At the GW (G₀W₀@r2SCAN) level, monoclinic Cd₅Hg₂STe₆ in Cm, no. 8 (biaxially strained by +2.4% in the (001) plane) shows a calculated bandgap of 0.85 eV.